Task: estimate the transition-state theory on r2SCAN on r2SCAN+rVV10 geometries result for one Ar atom in borosilicate glass (BSG) with 4 B atoms per 15 Si atoms (Si30B8O72 cell) (remark: not checked against measurements; the glass is a bond-switching model; may hold only below about 10^5 Pa; uncertain by an order of magnitude or more; a real film may be far more permeable).
Answer: lg P at 25 °C (permeability P in mol/(m·s·Pa), dilute permeant, median over 5 cells) -33.3

Q: What does transition-state theory on r2SCAN+rVV10 give for one triplet O2 molecule in hydrogenated amorphous silicon carbonitride (SiCN:H) with 39% H (modelled as Si36N22C28H54) (at one cell's bottleneck, centred 2.02 Å from the nearest atom of the undisturbed glass, closest contact O to H 2.09 Å) (remark: not checked against measurements; the glass is a bond-switching model; the search can miss sites where the gas takes an electron or reacts; uncertain by an order of magnitude or more; a real film may be far more permeable)?
A: The cell-specific log10 permeability (mol/(m s Pa), dilute gas, T = 25 °C) is -19.4, the cell-specific log10 permeability (mol/(m s Pa), dilute gas, T = 200 °C) is -17.7 and the cell-specific log10 permeability (mol/(m s Pa), dilute gas, T = 400 °C) is -16.8.

Q: What does transition-state theory on r2SCAN+rVV10 give for one CO2 molecule in glassy SiO2 of low density (bottleneck aperture in one simulation box, ringed by 12 Si and 12 O atoms, centered 2.91 Å from the closest atom of the empty glass, 2.93 Å O-to-O closest contact) (remark: not checked against measurements; the glass is a bond-switching model; one of the path's saddles is unconfirmed, so the barrier may be too low; the top is approximate, as no saddle converged; uncertain by an order of magnitude or more; a real film may be far more permeable)?
A: The cell-specific log10 permeability (mol/(m s Pa), dilute gas, T = 200 °C) is -11.4, the cell-specific log10 permeability (mol/(m s Pa), dilute gas, T = 400 °C) is -12.2 and the cell-specific log10 permeability (mol/(m s Pa), dilute gas, T = 900 °C) is -12.8.

Task: estimate the transition-state theory on r2SCAN+rVV10 result for one triplet O2 molecule in a-HfSiO4 (bottleneck of a single cell, ring of 4 Hf + 2 Si + 6 O, center 1.99 Å from nearest unperturbed host atom, min. contact O–O 2.45 Å) (remark: not checked against measurements; a learned potential made the glass; the search can miss sites where the gas takes an electron or reacts; uncertain by an order of magnitude or more; a real film may be far more permeable).
Answer: cell-specific log10 permeability (mol/(m s Pa), dilute gas, T = 25 °C) -31.5, cell-specific log10 permeability (mol/(m s Pa), dilute gas, T = 200 °C) -25.5, cell-specific log10 permeability (mol/(m s Pa), dilute gas, T = 400 °C) -22.4 and cell-specific log10 permeability (mol/(m s Pa), dilute gas, T = 900 °C) -19.2

Q: What does transition-state theory on r2SCAN+rVV10 give for one He atom in a-Si2N2O (remark: not checked against measurements; a learned potential made the glass; uncertain by an order of magnitude or more; a real film may be far more permeable)?
A: The lg P at 25 °C (permeability P in mol/(m·s·Pa), dilute permeant, median over 5 cells) is -29.6, the lg P at 200 °C (permeability P in mol/(m·s·Pa), dilute permeant, median over 5 cells) is -23.6, the lg P at 400 °C (permeability P in mol/(m·s·Pa), dilute permeant, median over 5 cells) is -20.5 and the lg P at 900 °C (permeability P in mol/(m·s·Pa), dilute permeant, median over 5 cells) is -17.4.

Q: What does transition-state theory on r2SCAN+rVV10 give for one Xe atom in a-C:H network whose H atomic fraction is 36% (represented by C96H54) (at the bottleneck of one cell, 24-membered C ring, centered 1.79 Å from the nearest atom of the unperturbed glass, shortest contact Xe–H 2.27 Å) (remark: not checked against measurements; the glass is a bond-switching model; uncertain by an order of magnitude or more; a real film may be far more permeable)?
A: The cell-specific log10 permeability (mol/(m s Pa), dilute gas, T = 25 °C) is -71.6, the cell-specific log10 permeability (mol/(m s Pa), dilute gas, T = 200 °C) is -50.5 and the cell-specific log10 permeability (mol/(m s Pa), dilute gas, T = 400 °C) is -39.8.

Q: What does transition-state theory on r2SCAN+rVV10 give for one Ne atom in a-SiBCN (8 at.% H, Si28B24N54C8H10 supercell) (bottleneck in one cell, ring of 6 Si + 3 B + 2 C + 7 N, center 1.53 Å from the closest atom of the pristine glass, closest contact d(Ne–H) = 1.89 Å) (remark: not checked against measurements; the glass is a bond-switching model; uncertain by an order of magnitude or more; a real film may be far more permeable)?
A: The cell-specific log10 permeability (mol/(m s Pa), dilute gas, T = 25 °C) is -20.6, the cell-specific log10 permeability (mol/(m s Pa), dilute gas, T = 200 °C) is -18.1 and the cell-specific log10 permeability (mol/(m s Pa), dilute gas, T = 400 °C) is -16.7.

Task: estimate the transition-state theory on r2SCAN+rVV10 result for one N2 molecule in amorphous H12Si108 (a-Si:H, 10 at.% H) (at the bottleneck of one cell, 16-membered Si ring, centered 1.34 Å from the nearest atom of the unperturbed glass, shortest contact N–H 2.07 Å) (remark: not checked against measurements; a learned potential made the glass; for the intact gas, which may also react with the glass; uncertain by an order of magnitude or more; a real film may be far more permeable).
Answer: cell-specific log10 permeability (mol/(m s Pa), dilute gas, T = 25 °C) -45.3, cell-specific log10 permeability (mol/(m s Pa), dilute gas, T = 200 °C) -34.1 and cell-specific log10 permeability (mol/(m s Pa), dilute gas, T = 400 °C) -28.4

Q: What does transition-state theory on PBE0-D3(BJ) on r2SCAN+rVV10 geometries give for one HF molecule in amorphous silicon nitride with 20 at.% incorporated H (SiN:H, simulated as Si44N62H26) (remark: not checked against measurements; the glass is a bond-switching model; may hold only below about 10^-1 Pa; for the intact gas, which may also react with the glass; may be too low, as a cell with no path isn't counted; uncertain by an order of magnitude or more; a real film may be far more permeable; in some cells one of the path's saddles is unconfirmed, so the barrier may be too low)?
A: The lg P at 25 °C (permeability P in mol/(m·s·Pa), dilute permeant, median over 3 cells) is -20.3.

Task: estimate the transition-state theory on r2SCAN+rVV10 result for one Ar atom in a-Al3O3N (at the bottleneck of one cell, ring of 5 Al, 1 N and 4 O atoms, centered 0.71 Å from the nearest atom of the unperturbed glass, shortest Ar–Al distance 2.36 Å) (remark: not checked against measurements; a learned potential made the glass; bonds of the glass change; one of the path's saddles is unconfirmed, so the barrier may be too low; uncertain by an order of magnitude or more; a real film may be far more permeable).
Answer: cell-specific log10 permeability (mol/(m s Pa), dilute gas, T = 25 °C) -105.7, cell-specific log10 permeability (mol/(m s Pa), dilute gas, T = 200 °C) -72.0 and cell-specific log10 permeability (mol/(m s Pa), dilute gas, T = 400 °C) -54.9

Q: What does transition-state theory on PBE0-D3(BJ) on r2SCAN+rVV10 geometries give for one HCl molecule in OSG (SiCOH) with a Si-CH2-Si to Si-O-Si ratio of 1:3 (Si32C16O48H32 cell) (remark: not checked against measurements; the glass is a bond-switching model; may hold only below about 10^4 Pa; uncertain by an order of magnitude or more; a real film may be far more permeable; in some cells the top is approximate, as no saddle converged, or what the saddle joins is unconfirmed, or the barrier is only a lower bound for its path, or a lower path may be missing)?
A: The lg P at 25 °C (permeability P in mol/(m·s·Pa), dilute permeant, median over 5 cells) is -26.5.

Q: What does transition-state theory on r2SCAN+rVV10 give for one Xe atom in amorphous hydrogenated silicon carbide (a-SiC:H) containing 42 at.% hydrogen (Si40C44H60 model) (one amorphous cell, at the diffusion path's bottleneck, nearest atom 1.45 Å from its center in the gas-free matrix, minimum penetrant–matrix distance Xe–H 2.53 Å) (remark: not checked against measurements; the glass is a bond-switching model; uncertain by an order of magnitude or more; a real film may be far more permeable)?
A: The cell-specific log10 permeability (mol/(m s Pa), dilute gas, T = 25 °C) is -51.2, the cell-specific log10 permeability (mol/(m s Pa), dilute gas, T = 200 °C) is -37.6 and the cell-specific log10 permeability (mol/(m s Pa), dilute gas, T = 400 °C) is -30.7.

Task: estimate the transition-state theory on rev-vdW-DF2 on r2SCAN+rVV10 geometries result for one H2 molecule in a-GeS2 (remark: not checked against measurements; a learned potential made the glass; uncertain by an order of magnitude or more; a real film may be far more permeable; in some cells the top is approximate, as no saddle converged, or one of the path's saddles is unconfirmed, so the barrier may be too low).
Answer: lg P at 25 °C (permeability P in mol/(m·s·Pa), dilute permeant, median over 5 cells) -16.7, lg P at 200 °C (permeability P in mol/(m·s·Pa), dilute permeant, median over 5 cells) -15.2 and lg P at 400 °C (permeability P in mol/(m·s·Pa), dilute permeant, median over 5 cells) -14.5

Task: estimate the transition-state theory on r2SCAN on r2SCAN+rVV10 geometries result for one Xe atom in a-Si4O5N2 (remark: not checked against measurements; a learned potential made the glass; uncertain by an order of magnitude or more; a real film may be far more permeable).
Answer: lg P at 25 °C (permeability P in mol/(m·s·Pa), dilute permeant, median over 5 cells) -99.8, lg P at 200 °C (permeability P in mol/(m·s·Pa), dilute permeant, median over 5 cells) -68.2, lg P at 400 °C (permeability P in mol/(m·s·Pa), dilute permeant, median over 5 cells) -52.2 and lg P at 900 °C (permeability P in mol/(m·s·Pa), dilute permeant, median over 5 cells) -36.0

Q: What does transition-state theory on PBE0-D3(BJ) on r2SCAN+rVV10 geometries give for one Kr atom in P-doped amorphous SiO2 (PSG) with eight Si atoms for every P atom (simulation cell Si32P4O74) (remark: not checked against measurements; the glass is a bond-switching model; uncertain by an order of magnitude or more; a real film may be far more permeable; in some cells the gas only turns or shifts at the saddle, or counted from a lower form of the glass)?
A: The lg P at 25 °C (permeability P in mol/(m·s·Pa), dilute permeant, median over 5 cells) is -40.5, the lg P at 200 °C (permeability P in mol/(m·s·Pa), dilute permeant, median over 5 cells) is -30.8, the lg P at 400 °C (permeability P in mol/(m·s·Pa), dilute permeant, median over 5 cells) is -25.8 and the lg P at 900 °C (permeability P in mol/(m·s·Pa), dilute permeant, median over 5 cells) is -20.9.

Task: estimate the transition-state theory on r2SCAN+rVV10 result for one HCl molecule in F-doped silicon oxide (SiOF) with 7 at.% F (amorphous Si36F8O68 model) (remark: not checked against measurements; the glass is a bond-switching model; uncertain by an order of magnitude or more; a real film may be far more permeable).
Answer: lg P at 200 °C (permeability P in mol/(m·s·Pa), dilute permeant, median over 5 cells) -21.9, lg P at 400 °C (permeability P in mol/(m·s·Pa), dilute permeant, median over 5 cells) -19.8 and lg P at 900 °C (permeability P in mol/(m·s·Pa), dilute permeant, median over 5 cells) -17.6

Task: estimate the transition-state theory on r2SCAN+rVV10 result for one N2 molecule in a-Ta2O5 (at one supercell's bottleneck, ringed by 5 Ta and 5 O atoms and centred 1.58 Å from the nearest atom of the empty host, with a closest N–O contact of 2.21 Å) (remark: not checked against measurements; a learned potential made the glass; bonds of the glass change; uncertain by an order of magnitude or more; a real film may be far more permeable).
Answer: cell-specific log10 permeability (mol/(m s Pa), dilute gas, T = 25 °C) -81.2, cell-specific log10 permeability (mol/(m s Pa), dilute gas, T = 200 °C) -57.0 and cell-specific log10 permeability (mol/(m s Pa), dilute gas, T = 400 °C) -44.7

Task: estimate the transition-state theory on r2SCAN+rVV10 result for one H2O molecule in silicon-rich hydrogenated amorphous silicon nitride (SiN:H) with 13% H (modelled as Si52N56H16) (at one cell's bottleneck, in a ring of 8 Si and 6 N atoms, centred 1.73 Å from the nearest atom of the undisturbed glass, closest contact H to H 1.19 Å) (remark: not checked against measurements; the glass is a bond-switching model; for the intact gas, which may also react with the glass; uncertain by an order of magnitude or more; a real film may be far more permeable).
Answer: cell-specific log10 permeability (mol/(m s Pa), dilute gas, T = 200 °C) -61.6 and cell-specific log10 permeability (mol/(m s Pa), dilute gas, T = 400 °C) -48.2

Task: estimate the transition-state theory on r2SCAN+rVV10 result for one He atom in a-Ga2O3 (at one supercell's bottleneck, ringed by 5 Ga and 5 O atoms and centred 1.43 Å from the nearest atom of the empty host, with a closest He–O contact of 2.12 Å) (remark: not checked against measurements; a learned potential made the glass; bonds of the glass change; uncertain by an order of magnitude or more; a real film may be far more permeable).
Answer: cell-specific log10 permeability (mol/(m s Pa), dilute gas, T = 25 °C) -40.5, cell-specific log10 permeability (mol/(m s Pa), dilute gas, T = 200 °C) -30.5 and cell-specific log10 permeability (mol/(m s Pa), dilute gas, T = 400 °C) -25.4

Task: estimate the transition-state theory on r2SCAN+rVV10 result for one Kr atom in a-SiOCN (11 at.% H, Si40O40N18C10H14 supercell) (bottleneck in one cell, ring of 8 Si + 1 C + 2 N + 5 O, center 2.12 Å from the closest atom of the pristine glass, closest contact d(Kr–H) = 2.40 Å) (remark: not checked against measurements; the glass is a bond-switching model; may hold only below about 10^4 Pa; uncertain by an order of magnitude or more; a real film may be far more permeable).
Answer: cell-specific log10 permeability (mol/(m s Pa), dilute gas, T = 25 °C) -28.6

Task: estimate the transition-state theory on r2SCAN+rVV10 result for one CO2 molecule in Si27C18O45H54 model of porous organosilicate glass (SiCOH) with two methyls for every three silicon atoms (one amorphous cell, at the diffusion path's bottleneck, nearest atom 2.25 Å from its center in the gas-free matrix, minimum penetrant–matrix distance O–H 2.63 Å) (remark: not checked against measurements; the glass is a bond-switching model; may hold only below about 10^5 Pa; the gas only turns or shifts at the saddle; the top is approximate, as no saddle converged; uncertain by an order of magnitude or more; a real film may be far more permeable).
Answer: cell-specific log10 permeability (mol/(m s Pa), dilute gas, T = 25 °C) -11.6

Q: What does transition-state theory on r2SCAN+rVV10 give for one NH3 molecule in organosilicate glass (SiCOH) with one methyl group to three Si (modelled as Si30C10O55H30) (at one cell's bottleneck, in a ring of 13 Si and 13 O atoms, centred 1.11 Å from the nearest atom of the undisturbed glass, closest contact H to H 2.08 Å) (remark: not checked against measurements; the glass is a bond-switching model; may hold only below about 10^5 Pa; a lower path may be missing; the top is approximate, as no saddle converged; uncertain by an order of magnitude or more; a real film may be far more permeable)?
A: The cell-specific log10 permeability (mol/(m s Pa), dilute gas, T = 25 °C) is -19.9.

Q: What does transition-state theory on PBE0-D3(BJ) on r2SCAN+rVV10 geometries give for one triplet O2 molecule in borophosphosilicate glass with three B and two P to 14 Si (modelled as Si28B6P4O75) (remark: not checked against measurements; the glass is a bond-switching model; the search can miss sites where the gas takes an electron or reacts; uncertain by an order of magnitude or more; a real film may be far more permeable)?
A: The lg P at 25 °C (permeability P in mol/(m·s·Pa), dilute permeant, median over 5 cells) is -27.4, the lg P at 200 °C (permeability P in mol/(m·s·Pa), dilute permeant, median over 5 cells) is -22.8, the lg P at 400 °C (permeability P in mol/(m·s·Pa), dilute permeant, median over 5 cells) is -20.4 and the lg P at 900 °C (permeability P in mol/(m·s·Pa), dilute permeant, median over 5 cells) is -17.9.

Q: What does transition-state theory on r2SCAN+rVV10 give for one N2 molecule in a-ZrO2 (at one supercell's bottleneck, ringed by 6 Zr and 6 O atoms and centred 1.32 Å from the nearest atom of the empty host, with a closest N–O contact of 2.09 Å) (remark: not checked against measurements; a learned potential made the glass; bonds of the glass change; for the intact gas, which may also react with the glass; a lower path may be missing; uncertain by an order of magnitude or more; a real film may be far more permeable)?
A: The cell-specific log10 permeability (mol/(m s Pa), dilute gas, T = 25 °C) is -107.2, the cell-specific log10 permeability (mol/(m s Pa), dilute gas, T = 200 °C) is -73.5 and the cell-specific log10 permeability (mol/(m s Pa), dilute gas, T = 400 °C) is -56.4.

Q: What does transition-state theory on r2SCAN+rVV10 give for one N2 molecule in a-Al2O3 (one amorphous cell, at the diffusion path's bottleneck, nearest atom 0.73 Å from its center in the gas-free matrix, minimum penetrant–matrix distance N–O 1.95 Å) (remark: not checked against measurements; a learned potential made the glass; bonds of the glass change; for the intact gas, which may also react with the glass; the gas is partly an ion, which semilocal DFT favours; one of the path's saddles is unconfirmed, so the barrier may be too low; a lower path may be missing; uncertain by an order of magnitude or more; a real film may be far more permeable)?
A: The cell-specific log10 permeability (mol/(m s Pa), dilute gas, T = 25 °C) is -100.9, the cell-specific log10 permeability (mol/(m s Pa), dilute gas, T = 200 °C) is -69.4 and the cell-specific log10 permeability (mol/(m s Pa), dilute gas, T = 400 °C) is -53.5.

Task: estimate the transition-state theory on r2SCAN+rVV10 result for one H2O molecule in x = 1.5 composition of a-SiOₓ modeled by Si44O66 (remark: not checked against measurements; the glass is a bond-switching model; uncertain by an order of magnitude or more; a real film may be far more permeable).
Answer: lg P at 200 °C (permeability P in mol/(m·s·Pa), dilute permeant, median over 5 cells) -19.2, lg P at 400 °C (permeability P in mol/(m·s·Pa), dilute permeant, median over 5 cells) -18.2 and lg P at 900 °C (permeability P in mol/(m·s·Pa), dilute permeant, median over 5 cells) -17.1

Q: What does transition-state theory on r2SCAN+rVV10 give for one HF molecule in organosilicate glass (SiCOH) with one methyl group to each Si (modelled as Si22C22O33H66) (at one cell's bottleneck, centred 1.59 Å from the nearest atom of the undisturbed glass, closest contact H to H 1.98 Å) (remark: not checked against measurements; the glass is a bond-switching model; may hold only below about 10^3 Pa; uncertain by an order of magnitude or more; a real film may be far more permeable)?
A: The cell-specific log10 permeability (mol/(m s Pa), dilute gas, T = 25 °C) is -13.7.

Task: estimate the transition-state theory on r2SCAN+rVV10 result for one NO molecule in hydrogen-free silicon oxycarbide glass with 9 atomic percent carbon (simulated as Si42C10O64) (at one supercell's bottleneck, ringed by 9 Si and 9 O atoms and centred 2.42 Å from the nearest atom of the empty host, with a closest N–O contact of 2.52 Å) (remark: not checked against measurements; the glass is a bond-switching model; the search can miss sites where the gas takes an electron or reacts; uncertain by an order of magnitude or more; a real film may be far more permeable).
Answer: cell-specific log10 permeability (mol/(m s Pa), dilute gas, T = 25 °C) -17.4, cell-specific log10 permeability (mol/(m s Pa), dilute gas, T = 200 °C) -16.6, cell-specific log10 permeability (mol/(m s Pa), dilute gas, T = 400 °C) -16.1 and cell-specific log10 permeability (mol/(m s Pa), dilute gas, T = 900 °C) -15.5

Task: estimate the transition-state theory on PBE0-D3(BJ) on r2SCAN+rVV10 geometries result for one H2 molecule in a-Al2SiO5 (remark: not checked against measurements; a learned potential made the glass; uncertain by an order of magnitude or more; a real film may be far more permeable).
Answer: lg P at 25 °C (permeability P in mol/(m·s·Pa), dilute permeant, median over 5 cells) -35.7, lg P at 200 °C (permeability P in mol/(m·s·Pa), dilute permeant, median over 5 cells) -27.5, lg P at 400 °C (permeability P in mol/(m·s·Pa), dilute permeant, median over 5 cells) -23.3 and lg P at 900 °C (permeability P in mol/(m·s·Pa), dilute permeant, median over 5 cells) -19.0